First-principles data

Task: estimate the GGA-PBEsol result for NaAgZnSnS4 (I-4).
Answer: mean electron effective mass 0.18 m_e

Q: What does LDA give for lithium lanthanum aluminum oxide (Li2LaAlO4) (I-42m, tetragonal) (+0.8% biaxial strain in the (110) plane)?
A: The calculated smallest direct gap is 4.882 eV.

Task: estimate the GGA-PBEsol result for Zn4Si3GeN8 (P1, triclinic).
Answer: transverse speed of sound in a polycrystal 4.643 km/s and elastic Debye temperature 701.8 K

Task: estimate the GGA-PBEsol result for Sn4CdS3Se2 (I4mm, tetragonal) (on the lattice of Pb4CdS3Se2).
Answer: lowest optical phonon at the zone centre (negative if imaginary) -90.18 cm⁻¹